Computed values

formula	symmetry	system	theory	result
YAu₂Al₃	P6/mmm	-	r²SCAN	unit-cell parameter a 5.492 Å; lattice constant c 4.260 Å
InSbGeTe4	-	Zn substituting for In in a sheet, 1 in 4	r²SCAN	unit-cell parameter a 4.245 Å; thickness between the outermost atoms 10.72 Å; mean distance between the dopant and its 6 nearest neighbours 3.248 Å; relative variation of the area per atom -0.948 %
HfPd₅Si	Cmmm	-	r²SCAN	unit-cell parameter a 5.628 Å; b-axis lattice constant 5.632 Å; lattice constant c 6.866 Å; crystallographic density D_x 11.27 g/cm³; ⟨d_NN⟩ 2.558 Å; average distance d_avg from Hf to the 12 nearest atoms 2.816 Å
Pb₇F₁₂Br₂	P6̄	Bi substitutional on Pb (4-fold site), 1 in 14	r²SCAN	unit-cell parameter a 10.48 Å; lattice constant c 3.922 Å; mean distance between the dopant and its 4 nearest neighbours 2.299 Å; relative variation of the volume per atom 0.528 %
InGa4P5	I-4	Sn substituting for Ga, 1 in 12	r²SCAN	unit-cell parameter a 8.820 Å; lattice constant c 5.588 Å; mean distance between the dopant and its 4 nearest neighbours 2.556 Å; relative variation of the volume per atom 2.295 %
Y₈Ge₃SbTe₄	R3̄m	-	r²SCAN	unit-cell parameter a 8.572 Å; lattice constant c 21.34 Å
Pb₃Sn₃Se₂Te₄	Cm	Bi substitutional on Pb (site 1 of 3), 1 in 9	r²SCAN	unit-cell parameter a 15.32 Å; b-axis lattice constant 4.481 Å; lattice constant c 12.84 Å; mean distance between the dopant and its 6 nearest neighbours 3.182 Å; relative variation of the volume per atom -0.137 %
Ti₂VO₅	C2/c	Sn substitutional on Ti, 1 in 8	r²SCAN	unit-cell parameter a 10.19 Å; b-axis lattice constant 5.070 Å; lattice constant c 7.132 Å; mean distance between the dopant and its 6 nearest neighbours 2.066 Å; relative variation of the volume per atom 1.785 %
Mg₇In₂Ga₂	C2/m	Cd substitutional on In, 1 in 6	r²SCAN	unit-cell parameter a 6.952 Å; b-axis lattice constant 8.515 Å; lattice constant c 8.437 Å; mean distance between the dopant and its 13 nearest neighbours 3.214 Å; relative variation of the volume per atom -0.599 %
post-perovskite MgGeO₃	Cmcm	Ru substitutional on Ge, 1 in 6	HSE06	unit-cell parameter a 2.834 Å; b-axis lattice constant 9.338 Å; lattice constant c 6.969 Å; mean distance between the dopant and its 6 nearest neighbours 1.976 Å; relative variation of the volume per atom 1.682 %
Ru₂CoCu₄Al	R3m	-	r²SCAN	unit-cell parameter a 4.119 Å; lattice constant c 20.23 Å
TaW₃S₅Se₃	Pm	vanadium substitutional on W (next to 2 S and 4 Se), 1 in 6	r²SCAN+D3(BJ)	unit-cell parameter a 5.637 Å; b-axis lattice constant 3.260 Å; lattice constant c 12.55 Å; mean distance between the dopant and its 6 nearest neighbours 2.443 Å; relative variation of the volume per atom -0.409 %